DFT results

rev-vdW-DF2 run on elementary step Si3H8* → SiH3SiH2SiH2* + H* on the Co/Si-terminated CoSi(100) surface precovered by 2.6 acac nm⁻², 1.56 nm² cell, acac: acetylacetonate finished: Si-H distance in the transition state (breaking bond) = 2.57 Å, magnitude of the transition state's imaginary frequency (rigid slab) = 433 cm-1, net Bader charge on the adsorbate in the transition state = -0.08 e, zero-point correction to the forward barrier = -0.06 eV